We ran r²SCAN on Sc10RuAl3 in P63/mmc and found that its reflectance (450 nm) is 52 %, its reflectance (550 nm) is 56 %, its reflectance (633 nm) is 58 % and its reflectance (650 nm) is 57 %.

We ran r2SCAN+U on Fe3(HPO4)4·4H2O in P21/c, monoclinic and found that its elastic constant (C44) is 27.7 GPa, its elastic constant (C55) is 39.8 GPa, its elastic constant (C66) is 31.3 GPa, its elastic constant (C15) is -2.2 GPa, its elastic constant (C25) is 3.0 GPa and its elastic constant (C35) is 4.1 GPa.

When InS2Zr in R3m, rhombohedral is calculated with r²SCAN, the states at the Fermi level per eV per atom of its element (In 5s) is 0.084, the states at the Fermi level per eV per atom of its element (In 5p) is 0.68, the states at the Fermi level per eV per atom of its element (Zr 4d) is 0.87 and the states at the Fermi level per eV per atom of its element (S 3p) is 0.11.

When Mg2Pd3Si in R-3m, rhombohedral is calculated with r²SCAN, the absorption of a small sphere in water (400 to 700 nm) is 21 μm²/μm³ and the absorption of a small sphere in water (700 to 1350 nm) is 3.9 μm²/μm³.